Calculated properties

Q: What does rev-vdW-DF2//r²SCAN+rVV10 give for tetrakis(ethylmethylamido)hafnium adsorbed on bare TiSi$_{2}$(001) in the C54 phase (1.57 nm² cell) (remark: not checked against measurements; includes a rearrangement of the surface; the slab has a lower form)?
A: The molecular adsorption energy (negative if bound) is -3.01 eV.

Task: estimate the r²SCAN+rVV10 result for the reaction Si-O + H2O → Si-OH + H-O of one molecule with one Si-O bond in normal-density amorphous SiO$_{2}$ generated by bond switching (at one 1.62 Å bond picked as typical, with the attacked Si bonded to 4 O, and the leaving O to 2 Si at an angle of 157° to the bond, with the molecule beside it, before it reacts) (remark: the glass is a bond-switching model).
Answer: Bader charge on the attacked Si atom 3.27 e, Bader charge of the leaving oxygen -1.65 e, Bader effective charge of the O atom originating from the molecule -1.25 e and QTAIM charge of the transferred H atom 0.62 e

Q: What does r²SCAN + transition-state theory give for an O vacancy in amorphous In-Ga-Zn oxide (In:Ga:Zn = 3:1:2) (168-atom sample no. 4) (remark: a learned potential made the glass; not checked against measurements; corrected for the glass's own relaxation)?
A: The log₁₀ D$_{q}$ (cm² s⁻¹), q = +2, at 100 °C is -21.3, the log₁₀ D$_{q}$ (cm² s⁻¹), q = +2, at 200 °C is -16.8, the log₁₀ D$_{q}$ (cm² s⁻¹), q = +2, at 300 °C is -13.9 and the log₁₀ D$_{q}$ (cm² s⁻¹), q = +2, at 400 °C is -11.9.

Task: estimate the r²SCAN-D4/SMD//B3LYP-D4 result for the aqueous cleavage of the Si-O bond of Si(OSi(OH)3)(OH)2-OSi(OH)3 (a cluster model of SiO2) by HF2⁻ (3 further explicit waters, etchant at 1 mol/L, associative path) (remark: this method missed its lab check).
Answer: largest free energy barrier at 25 °C measured from the reactants or any preceding minimum 42.0 kJ/mol and log10 of the pseudo-first-order Eyring rate constant per bond in s⁻¹ at 25 °C and 1 mol/L etchant 5.4

Q: What does PBEsol give for a random distribution of W on the Si sublattice of tetragonal tungsten disilicide (WSi$_{2}$) [I4/mmm, No. 139] (5.8 per 100 lattice sites, or 9% of the Si sites)?
A: The typical spacing from one tungsten atom to the closest other tungsten atom is 2.74 Å, the typical d$_{NN}$(W→Si) is 2.58 Å and the typical spacing from one silicon atom to the closest other silicon atom is 2.60 Å.

Task: estimate the r²SCAN ΔSCF on r²SCAN+rVV10 geometries result for a Cl atom (in Cl2P; bonded to P, and to Ir of the surface) of reacted PCl3 (split into Cl2P (on Ir and O) and Cl (on Ir)) on Ir(111) with a quarter monolayer of O adsorbed at fcc hollows in a (2×2) pattern (coverage 0.98 per nm²) (remark: its lab check passed, but had no case like this; other products may be lower).
Answer: binding energy E$_{b}$ of the chlorine 2p3/2 level with respect to the Fermi energy after calibration to one experimental line 198.87 eV

Task: estimate the rev-vdW-DF2 result for an ordered monolayer of the thiol C6HF5S (R-SH → RS* + ½ H2, R = pentafluorophenyl) on bare Au(111) (3.43 molecules per nm², 2 per cell) (remark: this kind of calculation missed its lab check; without the metal adatoms that real thiolates bind; without the herringbone reconstruction).
Answer: d$_{SAM}$ (top uncoated-surface atom to top adsorbate atom, excl. H) 6.4 Å

Task: estimate the r²SCAN+rVV10 result for a polar o-phase (Pca21) HfO$_{2}$ (100) film with 4 layers of metal ions and vacuum on both sides (polar axis c, bare) (remark: not checked against measurements; the k-mesh can miss a band edge).
Answer: E$_{ea}$ relative to the bulk conduction-band edge (mean of both sides) 2.95 eV